Calculated properties

Q: What does HSEsol give for a two-dimensional (2D) nanosheet of SSeSn?
A: The calculated VBM–CBM gap is 1.6 eV.

Experimentally, ZnSe (F-43m) has a band gap of 2.67 eV (cubic, 300 K).
Task: estimate the WC result for zinc-blende ZnSe [F-43m].
Answer: calculated VBM–CBM gap 1.4 eV